Compound  Symmetry  System  Functional  Remark  Result
N4 Ni3  Fd-3m  -  PET-OMAD-S (machine-learned potential)  without LO-TO splitting  highest zone-center phonon 700 cm⁻¹
Al1 B5 P6  Amm2  under 2 GPa  PBE+D3(BJ)  -  lattice constant a 6.495 Å; lattice constant b 3.262 Å; lattice constant c 17.45 Å; density 2.398 g/cm³; mean distance to the nearest neighbour 1.875 Å; shortest distance from B to its first shell of neighbours 1.778 Å